clean (-111) face of HfO2 in the monoclinic phase, S atom (in C2H5S; bonded to C, and to Hf of the surface; accepting an H bond from O) of reacted EtSH (split into C2H5S (on Hf) and H (on O)), adsorbed at a surface density of 0.76 × 10¹⁴ per cm² / PBEsol ΔSCF on r2SCAN+rVV10 geometries (remark: not checked against measurements; other products may be lower) / core-level S 2p3/2 binding-energy shift (relative to S bonded to H and C in gaseous EtSH): -2.59 eV